HSE06 ΔSCF on r²SCAN+rVV10 geometries predicts that an I atom (bonded to Si) of intact adsorbed SiH2I2 on hydroxylated m-ZrO2(-111) slab with 4.5 bridge-bonded OH per nm² of surface (adsorbed at an areal density of 0.75/nm²) (remark: its lab check passed, but had no case like this; at best metastable, as a reacted form is lower; a bond of the surface opens) has an I 3d5/2 BE (vs. E_vac of the adsorbate-free surface, one-point calibration to experiment) of 623.29 eV.
r²SCAN ΔSCF on r²SCAN+rVV10 geometries gives an I atom (in I3Si; bonded to Si, and to Ti of the surface; one of 2 alike) of reacted SiI4 (split into I3Si (on Ti) and I (on Ti)) on clean TiN(100) slab (adsorbed at an areal density of 0.86/nm²) (remark: its lab check passed, but had no case like this; other products may be lower) an I 3d5/2 binding energy (referenced to the Fermi level, calibrated to one measured line) of 620.26 eV.